Calculated properties

At the LDA+SOC level, Li2PdH4 [I4/mmm, #139] shows an electron effective mass of 0.33 electron masses.
According to DFT (r2SCAN), Sc9Ni2Pd [Immm, #71] has a mean distance from Pd to its 8 nearest neighbours of 2.831 Å.
At the hybrid DFT (HSE06) level, Pb3Se2Te [P2_1/m, #11] shows a computed band gap of 1.0 eV.
At the DFT (r2SCAN) level, ScZn2Ge [P4/mmm] shows a formation energy of -0.4 eV per atom.